We ran OFR2 on RaBiSbO6 (space group C2) (remark: doubtful: it includes the strain energy of another functional's geometry) and found that its energy of mixing from RaBi2O6 and RaSb2O6 in the P-31m structure is 2.780 meV/atom.